| compound | symmetry | method | result |
|---|---|---|---|
| Cu1 Si1 Zr1 | I4/mmm | r2SCAN meta-GGA | Im ε$_{inter}$ at ħω = 0.5 eV 33; Im ε$_{inter}$ at ħω = 0.75 eV 21; Im ε$_{inter}$ at ħω = 1 eV 15; Im ε$_{inter}$ at ħω = 1.25 eV 11; Im ε$_{inter}$ at ħω = 1.5 eV 15; Im ε$_{inter}$ at ħω = 2 eV 18 |
| Au2 Ba1 Ga1 Sn1 | P4/nmm | r2SCAN meta-GGA | colour parameter L* 83; CIELAB a* 0.00; colour coordinate b* 4; colour coordinate C* (CIELAB) 4 |
| B1 Si3 Tb5 | P6$_{3}$/mcm | r2SCAN meta-GGA | reflectivity for light of wavelength 450 nm 43 %; reflectivity for light of wavelength 550 nm 44 %; reflectivity for light of wavelength 633 nm 46 %; reflectivity for light of wavelength 650 nm 46 % |
| Cu2 Ga1 La3 | Cmmm | r2SCAN meta-GGA | colour parameter L* 80; CIELAB a* 0.00; colour coordinate b* 5; colour coordinate C* (CIELAB) 5 |
| Pb3V2O8 | P21/c | r2SCAN meta-GGA | bulk modulus B$_{0}$ 49 GPa |
| Hf6MnRu5 | Immm | r2SCAN meta-GGA | Im ε$_{inter}$ at ħω = 0.5 eV 17; Im ε$_{inter}$ at ħω = 0.75 eV 9.1; Im ε$_{inter}$ at ħω = 1 eV 11; Im ε$_{inter}$ at ħω = 1.25 eV 17; Im ε$_{inter}$ at ħω = 1.5 eV 20; Im ε$_{inter}$ at ħω = 2 eV 26 |
| Cs1 O8 P2 Re1 | P$\bar{3}$ | r2SCAN meta-GGA | ⟨V$_{Bader}$⟩(Cs) 37.5 Å^3; ⟨V$_{Bader}$⟩(Re) 10.1 Å^3; ⟨V$_{Bader}$⟩(P) 2.9 Å^3; ⟨V$_{Bader}$⟩(O) 16.0 Å^3 |
| VCu6Zn5 | Cmmm | r2SCAN meta-GGA | net spin moment 0.00 μ_B/atom |